Computed values

r2SCAN meta-GGA gives a (0001)-oriented Pd₄Sb surface (R3̄m, #166) a vacuum work function of 4.8 eV. r2SCAN meta-GGA gives the (101) surface of Pt2Ge (I4/mmm) a vacuum work function of 5.1 eV. r2SCAN meta-GGA predicts that a (001)-oriented 2H Cu₃Al martensite surface has a vacuum work function of 4.8 eV. GGA-PBEsol predicts that the (132) surface of Hf6ReZn5 (Cmmm) has a vacuum work function of 4.4 eV. r2SCAN meta-GGA gives a (001)-oriented RbV₄O₁₀ surface (Immm, #71) a vacuum work function of 3.9 eV. r2SCAN meta-GGA predicts that a (110)-oriented Ni₂CuSi surface (Fm3̄m, #225) (spin-restricted) has a vacuum work function of 5.0 eV. r2SCAN+rVV10 predicts that a (101)-oriented Ag₂Te₂Se surface (R3̄m, #166) has a vacuum work function of 4.8 eV. r2SCAN+rVV10 predicts that the (102) surface of Pd3Pb3Bi4 (Fmmm) has a vacuum work function of 4.1 eV. GGA-PBEsol predicts that the (11-20) surface of AcSi2 (P6/mmm) has a vacuum work function of 3.4 eV. r2SCAN meta-GGA predicts that a (100)-oriented PdSbO₄ surface (I4₁md, #109) has a vacuum work function of 6.5 eV. r2SCAN meta-GGA gives a (120)-oriented V₆Mo₅Ru surface (Immm, #71) a vacuum work function of 4.0 eV. r2SCAN meta-GGA predicts that the (103) surface of LaNi3Ge3 (P4/nmm) (no spin) has a vacuum work function of 4.0 eV. r2SCAN meta-GGA gives a (101̄0)-oriented YHfOs₄ surface (P6₃mc, #186) a vacuum work function of 3.6 eV. r2SCAN meta-GGA predicts that a (130)-oriented Nb₄N₅ surface (I4/m, #87) has a vacuum work function of 3.3 eV. r2SCAN meta-GGA predicts that a (221)-oriented Ba₃PbN surface (Pm3̄m, #221) has a vacuum work function of 2.4 eV. r2SCAN+rVV10 predicts that a (101̄3)-oriented Cs₂Au surface (P6₃/mmc, #194) has a vacuum work function of 2.0 eV. r2SCAN meta-GGA predicts that the (001) surface of LaRuGe (P4/nmm) has a vacuum work function of 2.2 eV. r2SCAN meta-GGA predicts that a (331)-oriented Co₂GaAl surface (Fm3̄m, #225) has a vacuum work function of 4.7 eV. r2SCAN meta-GGA gives a (110)-oriented TaFeGe surface (F4̄3m, #216) a vacuum work function of 4.4 eV. r2SCAN meta-GGA predicts that a (101̄3)-oriented ZrTaN₂ surface (P6₃/mmc, #194) has a vacuum work function of 3.0 eV. r2SCAN meta-GGA predicts that a (001)-oriented LaYCu₄ surface (C2/m, #12) has a vacuum work function of 3.2 eV. r2SCAN meta-GGA gives a (401̄)-oriented CaNi₂In₂ surface (C2/m, #12) (spin-restricted) a vacuum work function of 3.9 eV. r2SCAN meta-GGA predicts that a (001)-oriented Ta₃Au₄ surface (I4/mmm, #139) has a vacuum work function of 4.3 eV. r2SCAN+rVV10 gives a (112̄2)-oriented Bi₃OTe₃ surface (P6₃/m, #176) a vacuum work function of 4.0 eV. r2SCAN meta-GGA predicts that a (0001)-oriented Zr₂CdO surface (P6₃/mmc, #194) has a vacuum work function of 3.9 eV. r2SCAN meta-GGA predicts that a (101̄1)-oriented FeMoN₂ surface (P6₃/mmc, #194) has a vacuum work function of 4.5 eV. r2SCAN meta-GGA predicts that the (001) surface of TiPt2Cd (Pmmn) has a vacuum work function of 4.4 eV. r2SCAN meta-GGA predicts that a (101̄0)-oriented Sc₃WRu₄ surface (R3̄m, #166) has a vacuum work function of 3.6 eV. r2SCAN meta-GGA predicts that the (010) surface of Fe12CN2 (C2/c) has a vacuum work function of 3.9 eV. GGA-PBEsol gives the (110) surface of Pd2IrO6 (P42/mnm) a vacuum work function of 6.7 eV. r2SCAN meta-GGA predicts that a (010)-oriented TiTaVIr₃Ge₂Bi surface (Cm, #8) has a vacuum work function of 4.3 eV. r2SCAN+rVV10 gives a (145̄0)-oriented Lu₃Pd₄ surface (R3̄, #148) a vacuum work function of 3.8 eV.